{"formula": "an O vacancy near the interface of HfO2/SiO2 on Si(110)", "case": "0.5 Å into the amorphous SiO2 from interface 1, the upper (110) face of Si against SiO2, total charge 0, reaction: Si-Si + H2O → Si-OH + H-Si", "xc": "DFT (r2SCAN)", "remark": "one path at one site in one model; more than one step, with one saddle converged; not checked against measurements", "energy of the transition state relative to the neutral site alone and H2O in the gas [eV]": 2.84}
{"formula": "normal Al-O bond in the near-interface region of Al2O3 on Si(001)", "case": "1.8 Å into the amorphous Al2O3 from interface 1, the upper (001) face of Si against Al2O3, total charge 0, reaction: Al-O + H2O → Al-OH + H-O", "xc": "r²SCAN+rVV10", "remark": "one path at one site in one model; an end point may not be fully relaxed; more than one step, with one saddle converged; not checked against measurements", "energy of the transition state relative to the neutral site alone and H2O in the gas [eV]": 0.19}
{"formula": "regular silicon-oxygen bond near the interface of amorphous Al2O3 on amorphous SiO2", "case": "0.4 Å into the amorphous Al2O3 from interface 1, total charge 0, reaction: Si-O + H2O → Si-OH + H-O", "xc": "hybrid DFT (HSE06)", "remark": "one path at one site in one model; not checked against measurements", "energy of the transition state relative to the neutral site alone and H2O in the gas [eV]": 2.03, "energy of the final state relative to the neutral site alone and H2O in the gas [eV]": 0.13}
{"formula": "intact Si–O bond close to the interface of SiO2 on Si0.5Ge0.5(001) strained to the Si lattice", "case": "0.8 Å into the amorphous SiO2 from interface 1, total charge 0, reaction: among the atoms of Si-O + H2O, a step that breaks O-H and forms Si-O, Si-O and O-H", "xc": "RPBE", "remark": "one path at one site in one model; a more direct path may be much lower; not checked against measurements", "energy of the transition state relative to the neutral site alone and H2O in the gas [eV]": 2.45}